Computed values

Formula & Symmetry & System & Theory & Remark & Result \\
\hline
alpha-Al2O3 & R-3c & F on O's site next to a vacancy of Al, charge -1, spin 1/2, about C1 symmetry, nucleus: O with 3 Al at 1.76 to 1.84 Å, 3.13 Å from the atom with the most spin & HSE & - & ¹⁷O A-tensor eigenvalue of smallest magnitude -0.57 MHz; ¹⁷O HFC principal value A_ii (second largest in magnitude) -0.63 MHz; oxygen-17 hyperfine interaction tensor eigenvalue farthest from zero -12.0 MHz; A_iso^core(¹⁷O) 2.95 MHz \\
Rh adatom on free-standing 1L 1H-MoSe₂ with one top-face Se atom exchanged for O & - & - & HSE06+rVV10 on r2SCAN+rVV10 geometries & not checked against measurements & permeation barrier through the sheet from the upper side, relative to the adsorption site where the atom lands 1.62 eV; permeation barrier through the sheet from the lower side, relative to the adsorption site where the atom lands 1.75 eV \\
free-standing (0001) film of 6 cation layers cut from layered hexagonal (P63/mmc) AlN & - & orientation given in the axes of a 3.3 × 3.3 × 4.1 Å cell, both faces clean & HSE06 on r2SCAN+rVV10 geometries & not checked against measurements; the k-mesh can miss a band edge & VBM depth below the mean vacuum level of the two faces 6.02 eV; electron affinity averaged over both surfaces 1.39 eV; calculated energy gap (counting any surface states) 4.63 eV \\
ruthenium & P6₃/mmc & Y substituting for Ru at the unstable stacking fault for 1/3[1̄21̄0] slip on (101̄0) & r²SCAN & - & Q_Bader(Y), site nearest the fault plane 1.53 e; shortest interatomic distance from Y at the site adjacent to the fault plane (closest site) 2.592 Å; QTAIM charge of Y at a site remote from the fault 1.47 e; d_NN(Y) far from the fault 2.742 Å; relaxation volume far from the fault 10.0 Å3 \\
IrMg₃ & P6₃/mmc & relaxed using the r2SCAN functional & HSE & - & ⟨v_F⟩ 8.70 ×10⁵ m/s \\
zinc-blende CdS & F-43m & interstitial Zn, in the growth that favours it most, with chemical potentials relative to the elements of -0.35 eV for Zn & r2SCAN with HSE06 band edges + a hydrogenic model with r2SCAN's band mass & a lower state may be missing; not checked against measurements & defect formation energy ΔH_D,q (q = +1, E_F = E_V) 0.24 eV; defect formation energy ΔH_D,q (q = 0, E_F = E_V) 2.33 eV \\
a-In-Zn-O (cation ratio In:Zn = 1:1) & - & O atom (bonded to 3 In; 2.57 Å from the defect) at an O vacancy holding two H (charge +2; as one H on metal and a hydroxyl; the missing O was bonded to 4 In; nearest metals In at 1.9 Å, In at 2.2 Å, In at 2.3 Å, In at 2.3 Å and Zn at 3.5 Å) & HSE06 on r2SCAN geometries & such values missed their lab check; a learned potential made the glass & ¹⁷O quadrupolar coupling constant C_Q -3.68 MHz \\
ferroelectric orthorhombic zirconia & - & Taᵢ & r²SCAN & this charge state isn't settled & closest tantalum–oxygen distance, charge state +5 1.91 Å; closest tantalum–oxygen distance, charge state +4 1.92 Å; closest tantalum–oxygen distance, charge state +1 2.09 Å \\
underdense amorphous InGaZnO₄ of density 4.75 g/cm³ & - & O atom (of a hydroxyl; neighbours In at 2.06 Å (which has 4 O), In at 2.30 Å (5 O); H at 0.968 Å; 0.97 Å from the defect) at interstitial H (charge +1; as a hydroxyl; nearest metals In at 2.6 Å, In at 2.6 Å, Zn at 3.7 Å, Zn at 3.7 Å and Zn at 3.8 Å) & r2SCAN ΔSCF & a learned potential made the glass; without the cell's charged background, about 0.2 eV higher per unit of positive charge & O 1s core-level binding energy shift relative to the O average in the defect-free film 1.50 eV \\
polar orthorhombic (Pca21) HfO2 with Ce on 6.25% of the cation sites & - & (111) film at +3% biaxial strain, one quasi-random Hf30Ce2O64 cell, single domain, axis 1 the long one and 3 along the polarization as counted from fluorite & LDA & not checked against measurements; functionals disagree widely & d33,f (clamped film, out-of-plane) 0.14 pm/V \\
amorphous phase of In-Ga-Zn-O with 5:1:3 cation stoichiometry & - & Zn atom (bonded to 4 O; 3.75 Å from the defect) at interstitial H (charge -1; as H on metal; nearest metals Zn at 1.7 Å, Ga at 1.7 Å, Zn at 2.8 Å, Zn at 2.9 Å and Ga at 3.1 Å) & LAK on r2SCAN geometries & such values missed their lab check; a learned potential made the glass; usually not the lowest form at this charge; includes a lasting rearrangement of the glass & C_Q(⁶⁷Zn) 25.0 MHz \\
amorphous SiO₂ surface with an OH density of 4.1 nm⁻² & - & reaction C3H9Si* + H2 → C3H10Si + H* at a full inhibitor layer of (diethylamino)trimethylsilane (bound by SiMe3(NEt2) + H* → SiC3H9* + C4H11N; 2.8 per nm²), 1.45 nm² periodic slab, gas held at 10 Pa & transition-state theory on HSE06-D3(BJ)//r2SCAN+rVV10 & r2SCAN+rVV10 missed its lab check on layers' densities and losses; one patch of a glass that a learned potential made; the loss may only thin the layer; the slab has a lower form & log10 of the site-normalised net rate (s⁻¹) at 150 °C, parallel reactions not considered -26.7; log10 of the site-normalised net rate (s⁻¹) at 250 °C, parallel reactions not considered -21.0; log10 of the site-normalised net rate (s⁻¹) at 350 °C, parallel reactions not considered -17.2; log10 of the site-normalised net rate (s⁻¹) at 450 °C, parallel reactions not considered -14.4 \\
amorphous phase of In-Ga-Zn-O with 3:2:1 cation stoichiometry & - & In atom (bonded to 6 O; 3.74 Å from the defect) at an O vacancy holding two H (charge 0; as two H on metals; the missing O was bonded to 2 In, 1 Ga and 1 Zn; nearest metals Zn at 1.9 Å, Ga at 2.1 Å, In at 2.5 Å, In at 3.1 Å and In at 3.6 Å) & r²SCAN & such values missed their lab check, which had only other elements; a learned potential made the glass & ¹¹⁵In nuclear quadrupole coupling constant (C_Q) 131 MHz; η (EFG) 0.78 \\
cobalt disilicide & Fm3̄m & cubic fluorite phase, isotropic in-plane tensile strain in (100), stress-free along the normal & r²SCAN & - & E_strain at 0.8% biaxial strain 1.1 meV atom⁻¹; E_strain at 2% biaxial strain 7.0 meV atom⁻¹; E_strain at 4% biaxial strain 28.9 meV atom⁻¹; E_strain at 6% biaxial strain 65.2 meV atom⁻¹; E_strain at 8% biaxial strain 115.2 meV atom⁻¹; E_strain at 10% biaxial strain 177.7 meV atom⁻¹ \\
solution-phase reaction H₂O₂ + GeF₃(GeH₃) → H₂O + GeF₃(OGeH₃) (solvent: water) & - & non-ionized species at 1 mol·L⁻¹ in pure water, solvent not modeled explicitly & r2SCAN-D4/SMD//B3LYP-D4 & checked against only a few measurements & reaction free energy at 25 °C -327.2 kJ mol⁻¹ \\
ZB indium arsenide & - & H_As, net charge +2, off-centre H in the optimised geometry, akin to an interstitial with an adjacent vacancy & GGA-PBEsol & - & distance r(H–In) to the 2 nearest In atoms adjacent to H or to its site before relaxation 2.07 Å; H–In distance (3rd to 4th nearest In among the neighbors of H and of its initial site) 3.90 Å \\
isolated neutral I–Xe atom pair & - & classical trajectories on the repulsive branch of the lowest potential curve found, at the stated c.m. energy & scalar-relativistic PBE0 & not checked against measurements & cross section for momentum transfer at an energy of 100 eV 6.61 Å²; cross section for momentum transfer at an energy of 300 eV 4.03 Å²; cross section for momentum transfer at an energy of 1000 eV 2.20 Å²; cross section for momentum transfer at an energy of 3000 eV 1.15 Å² \\
aminated m-HfO₂(001) (initially 3.8 μ-NH₂ nm⁻² and 3.8 μ-OH nm⁻²) at an adsorbed HCl coverage of 3.8 nm⁻² & - & 1.05 nm² supercell & RPBE//r2SCAN+rVV10 & a rebuilt layer, which a real surface needn't reach; the starting surface has a lower form & ΔE_vac vs. the unmodified surface (referenced to the potential deep in the slab) -0.02 eV \\
amorphous phase of In-Ga-Zn-O with 1:1:4 cation stoichiometry & - & Zn atom (bonded to 4 O; 3.14 Å from the defect) at interstitial H (charge +1; as a hydroxyl; nearest metals Zn at 2.3 Å, Ga at 2.5 Å, Zn at 2.5 Å, In at 2.6 Å and Zn at 2.9 Å) & LAK on r2SCAN geometries & such values missed their lab check; a learned potential made the glass; includes a lasting rearrangement of the glass & C_Q(⁶⁷Zn) 13.1 MHz \\
reaction Mo((CH3)3CN)* → Mo(CH3C(CH2)(CH3)N)* + H* on Si-terminated tetragonal MoSi2(112) & - & - & harmonic transition-state theory on r2SCAN+rVV10//rev-vdW-DF2 & the same calculation in rev-vdW-DF2 missed its lab check on barriers; the barrier may be too low, as DFT didn't follow the whole path & log10(k_f/s⁻¹) at 200 °C 1.9; log10(k_f/s⁻¹) at 300 °C 3.7; log10(k_f/s⁻¹) at 400 °C 5.0; log₁₀(k_−1/s⁻¹), reverse step, per site with θ = 1 for each reacting adsorbate, T = 300 °C 3.2 \\
atomic S adsorbed on bare Mo(110) & - & coverage 0.89 per nm² & r2SCAN+rVV10 & this method missed its lab check & binding energy to the surface (negative if bound) -6.49 eV \\
homogeneous gas-phase protolytic reaction between Ga(CH₃)₃ and HCl producing Ga(CH₃)₂Cl and CH₄ & - & - & PBE0-D3(BJ)//ωB97X-D3(BJ) & the same calculation in ωB97M-V missed its lab check on activation energies & activation enthalpy at 298 K relative to the separated reactants on the singlet surface 2.6 kJ mol⁻¹ \\
anatase titanium dioxide & I4₁/amd & Fe_Ti, charge -1, spin 5/2, about D2d symmetry, nucleus: Ti with 6 O at 1.87 to 1.99 Å, 3.75 Å from the atom with the most spin, mean of 4 alike & PBEsol on HSE06 geometries & hardly checked against measurements for such a metal & isotropic part of the ⁴⁷Ti hyperfine tensor -0.59 MHz; titanium-47 axial hyperfine parameter b, defined by A∥ = a + 2b -0.25 MHz \\
the gas-phase dissociative ionization e⁻ + SiH2FI → SiH2I⁺ + F + 2 e⁻ & - & - & B2GP-PLYP-D3(BJ)//ωB97X-D3(BJ) & not checked against measurements & 0 K thermochemical limit for the reaction 13.93 eV \\